Computed values

According to DFT-PBE, Ag2 Cu1 Sn1 (space group #6) has a length of lattice vector a of 5.161 Å, a b of 4.668 Å, a unit-cell edge length c of 5.951 Å, a ρ_calc of 9.223 g cm⁻³, a mean distance to the closest neighbouring atom of 2.816 Å and a β (conventional cell) of 91.51 degrees.